First-principles data

Crystal	System	Method	Remark	Result
0.5 ML O(3-fold hollow)/Mo(110)-(2×1)	surface Mo atom (bonded to O and 10 Mo, and to O of the adsorbate; 1.0 Å below the adsorbate-free surface's top heavy atom) beside intact adsorbed AlMe2(OiPr), surface coverage 0.89 nm⁻²	PBEsol ΔSCF on r²SCAN+rVV10 geometries	its lab check passed, but had no case like this; at best metastable, as a reacted form is lower	Mo 3d5/2 XPS peak position on a Fermi-referenced binding-energy scale calibrated with one measured line 228.18 eV; Mo 3d5/2 relative binding energy (substrate line set to zero) 0.28 eV
Mo(110)/a-SiO₂/Mo(110) stack with 1.8 extra O atoms per nm²	Mo atom (bonded to 1 O at 2.31 Å, 10 Mo at 2.56 to 3.30 Å and 1 Si at 2.80 Å; 3.9 Å from the defect's centre; 0.3 Å outside the electrode's outer plane) at Cl on O's site (2.0 Å into the amorphous SiO2 from the electrode's outer plane) in a stack	LAK ΔSCF on r²SCAN geometries	atoms' shifts narrowly missed their lab check; one small model of the interface; the stack has a lower, rebuilt form; includes a wider rearrangement of the stack; atoms move off their sites	Fermi-level-referenced Mo 3d5/2 binding energy (calibrated with one measured line) 228.14 eV; Mo 3d BE shift vs. the mean BE inside the defect-free electrode 0.02 eV
1L MoS₂ covered by amorphous SiO₂	mean line of the regular Mo atoms inside the monolayer MoS2 in a stack	r²SCAN ΔSCF on HSE06+D3(BJ) geometries	one small model of the interface	core-level Mo 3d5/2 binding energy (from the valence band maximum of monolayer MoS2, calibrated to one measured line) 228.54 eV
bare, unpassivated NiSi(010) (space group No. 62, Pnma setting, b shortest)	Mo atom (in Cl4Mo; bonded to 4 Cl, and to Si of the surface) of reacted MoCl5 (split into Cl4Mo (on Ni and Si) and Cl (on Si)), surface coverage 0.89 nm⁻²	PBEsol ΔSCF on r²SCAN+rVV10 geometries	its lab check passed, but had no case like this; the thin slab distorts; the surface is metastable, as it has a lower form; its calibration, in a metal, may not carry over; other products may be lower; about the mean of a spin-split line; less sure for a transition metal in a compound	Mo 3d5/2 XPS peak position on a Fermi-referenced binding-energy scale calibrated with one measured line 227.83 eV
bare (110) face of RuAl	Mo atom (bonded to O and 4 Cl, and to Al and Ru of the surface) of intact adsorbed MoOCl4, surface coverage 1.00 nm⁻²	PBEsol ΔSCF on r²SCAN+rVV10 geometries	its lab check passed, but had no case like this; its calibration, in a metal, may not carry over; at best metastable, as a reacted form is lower; less sure for a transition metal in a compound	Mo 3d5/2 XPS peak position on a Fermi-referenced binding-energy scale calibrated with one measured line 228.53 eV
bare C54-TiSi2(001)	Mo atom (bonded to 2 O and 2 Cl, and to 2 Si and Ti of the surface) of intact adsorbed MoO2Cl2, coverage 0.64 per nm²	PBEsol ΔSCF on r²SCAN+rVV10 geometries	its lab check passed, but had no case like this; the thin slab distorts; the surface is metastable, as it has a lower form; partly dissociated, with a bond stretched by over 18%; its calibration, in a metal, may not carry over; at best metastable, as a reacted form is lower; less sure for a transition metal in a compound	Mo 3d5/2 XPS peak position on a Fermi-referenced binding-energy scale calibrated with one measured line 228.31 eV
pristine monoclinic HfO₂(1̄11)	Mo atom (bonded to 2 O and 2 Cl, and to 2 O of the surface) of intact adsorbed MoO2Cl2, surface coverage 0.76 nm⁻²	PBEsol ΔSCF on r²SCAN+rVV10 geometries	its lab check passed, but had no case like this; its calibration, in a metal, may not carry over; less sure, as electrons probably drifted into a level that the hole pulls down; functionals disagree widely; less sure for a transition metal in a compound	binding energy Eb of the molybdenum 3d5/2 level with respect to the vacuum level of the surface without adsorbates (calibrated to one measured line) 237.09 eV
amorphous SiO₂ with 4.1 OH groups/nm²	Mo atom (bonded to O and 4 Cl, and to O of the surface) of intact adsorbed MoOCl4, surface coverage 0.69 nm⁻²	PBEsol ΔSCF on r²SCAN+rVV10 geometries	its lab check passed, but had no case like this; one small patch, and a learned potential made the glass; the surface is metastable, as it has a lower form; its calibration, in a metal, may not carry over; less sure, as electrons probably drifted into a level that the hole pulls down; functionals disagree widely; less sure for a transition metal in a compound	binding energy Eb of the molybdenum 3d5/2 level with respect to the vacuum level of the surface without adsorbates (calibrated to one measured line) 238.58 eV
Ru(0001) surface with a 1/4 ML p(2×2) oxygen adlayer in hcp hollow sites	Mo atom (bonded to 4 N, and to O and Ru of the surface) of intact adsorbed Mo(NMe2)4, surface coverage 0.99 nm⁻²	r²SCAN ΔSCF on r²SCAN+rVV10 geometries	its lab check passed, but had no case like this; partly dissociated, with a bond stretched by over 18%; its calibration, in a metal, may not carry over; less sure for a transition metal in a compound	Mo 3d5/2 XPS peak position on a Fermi-referenced binding-energy scale calibrated with one measured line 229.00 eV
adsorbate-free Rh (111) facet	Mo atom (bonded to 2 O and 2 Cl, and to Rh of the surface) of intact adsorbed MoO2Cl2, surface coverage 1.01 nm⁻²	r²SCAN ΔSCF on r²SCAN+rVV10 geometries	its lab check passed, but had no case like this; its calibration, in a metal, may not carry over; at best metastable, as a reacted form is lower; less sure for a transition metal in a compound	Mo 3d5/2 XPS peak position on a Fermi-referenced binding-energy scale calibrated with one measured line 229.66 eV
clean anatase TiO₂(101)	Mo atom (in ClMoO2; bonded to 2 O and Cl, and to O of the surface) of the adsorbed product of the step MoO2Cl2 → MoO2Cl* + Cl*, surface coverage 0.86 nm⁻²	HSE06 ΔSCF on r²SCAN+rVV10 geometries	its lab check passed, but had no case like this; its calibration, in a metal, may not carry over; the product may have lower forms; less sure, as electrons probably drifted into a level that the hole pulls down; functionals disagree widely; less sure for a transition metal in a compound	binding energy Eb of the molybdenum 3d5/2 level with respect to the vacuum level of the surface without adsorbates (calibrated to one measured line) 238.91 eV
OH/H-terminated Si(100)-(2×1) (one of each per dimer, all OH on the same side of the dimer row)	Mo atom (in ClMoO2; bonded to 2 O and Cl, and to O of the surface) of the adsorbed product of the step O-H* + MoO2Cl2 → O-MoO2Cl* + HCl, surface coverage 0.85 nm⁻²	PBEsol ΔSCF on r²SCAN+rVV10 geometries	its lab check passed, but had no case like this; its calibration, in a metal, may not carry over; the product may have lower forms; less sure, as electrons probably drifted into a level that the hole pulls down; functionals disagree widely; less sure for a transition metal in a compound	binding energy Eb of the molybdenum 3d5/2 level with respect to the vacuum level of the surface without adsorbates (calibrated to one measured line) 235.70 eV
CoSi₂(111) (bare, Si-Co-Si termination)	Mo atom (in F4Mo; bonded to 4 F, and to Co of the surface) of reacted MoF6 (split into F4Mo (on Co and Si) and 2 × F (on Si)), surface coverage 0.91 nm⁻²	PBEsol ΔSCF on r²SCAN+rVV10 geometries	its lab check passed, but had no case like this; its calibration, in a metal, may not carry over; other products may be lower; less sure for a transition metal in a compound	Mo 3d5/2 XPS peak position on a Fermi-referenced binding-energy scale calibrated with one measured line 229.83 eV
Ir(111)-(2×2) with 0.25 ML of O in fcc sites	Mo atom (in C5MoO5; bonded to 3 C and 2 O, and to 3 Ir of the surface) of reacted Mo(CO)6 (split into C5MoO5 (on Ir and O) and CO (on Ir)), surface coverage 0.98 nm⁻²	r²SCAN ΔSCF on r²SCAN+rVV10 geometries	its lab check passed, but had no case like this; its calibration, in a metal, may not carry over; other products may be lower; less sure for a transition metal in a compound	Mo 3d5/2 XPS peak position on a Fermi-referenced binding-energy scale calibrated with one measured line 228.26 eV
hydroxylated wurtzite ZnO(0001), with 5.6 bridging OH per nm²	Mo atom (bonded to 2 O and 2 Cl, and to O of the surface) of intact adsorbed MoO2Cl2, coverage 0.92 per nm²	r²SCAN ΔSCF on r²SCAN+rVV10 geometries	its lab check passed, but had no case like this; the slab has an unscreened polarization field; partly dissociated, with a bond stretched by over 18%; the slab's own field lowers the top's lines by roughly 0.2 eV against the substrate's; its calibration, in a metal, may not carry over; a bond of the surface opens; less sure, as electrons probably drifted into a level that the hole pulls down; functionals disagree widely; less sure for a transition metal in a compound	binding energy Eb of the molybdenum 3d5/2 level with respect to the vacuum level of the surface without adsorbates (calibrated to one measured line) 235.39 eV
bare Ge(100), with buckled dimers (p(2×2))	Mo atom (in ClMoO2; bonded to 2 O and Cl, and to 2 Ge of the surface) of the adsorbed product of the step MoO2Cl2 → MoO2Cl* + Cl*, coverage 0.78 per nm²	r²SCAN ΔSCF on r²SCAN+rVV10 geometries	its lab check passed, but had no case like this; its calibration, in a metal, may not carry over; the product may have lower forms; less sure, as electrons probably drifted into a level that the hole pulls down; less sure for a transition metal in a compound	binding energy Eb of the molybdenum 3d5/2 level with respect to the vacuum level of the surface without adsorbates (calibrated to one measured line) 234.97 eV
Si₀.₅Ge₀.₅(100)-(2×1):H with one H per dimer atom	Mo atom (in ClMoO2; bonded to 2 O and Cl, and to Si of the surface) of the adsorbed product of the step Si-H* + MoO2Cl2 → Si-MoO2Cl* + HCl, surface coverage 0.82 nm⁻²	r²SCAN ΔSCF on r²SCAN+rVV10 geometries	its lab check passed, but had no case like this; one random arrangement of the alloy; its calibration, in a metal, may not carry over; the product may have lower forms; less sure, as electrons probably drifted into a level that the hole pulls down; less sure for a transition metal in a compound	binding energy Eb of the molybdenum 3d5/2 level with respect to the vacuum level of the surface without adsorbates (calibrated to one measured line) 235.19 eV
Mo(110)/a-Al₂O₃/Mo(110)	Mo atom (bonded to 10 Mo at 2.56 to 3.20 Å and 1 Al at 2.57 Å; in the electrode's outer plane) in a stack	LAK ΔSCF on r²SCAN geometries	atoms' shifts narrowly missed their lab check; one small model of the interface; the stack has a lower, rebuilt form	Fermi-level-referenced Mo 3d5/2 binding energy (calibrated with one measured line) 227.59 eV; Mo 3d chemical shift from the mean binding energy in the electrode interior -0.53 eV
adsorbate-free Co (0001) facet	Mo atom (in ClMoO2; bonded to 2 O and Cl, and to 2 Co of the surface) of reacted MoO2Cl2 (split into ClMoO2 (on Co) and Cl (on Co)), surface coverage 1.19 nm⁻²	PBEsol ΔSCF on r²SCAN+rVV10 geometries	its lab check passed, but had no case like this; its calibration, in a metal, may not carry over; other products may be lower; less sure for a transition metal in a compound	Mo 3d5/2 XPS peak position on a Fermi-referenced binding-energy scale calibrated with one measured line 229.10 eV